Formula, Symmetry, System, Functional, net spin moment [μ_B/atom]
MnCo, P6̄m2, lattice parameters set to TiCo values, DFT (LDA), 1.80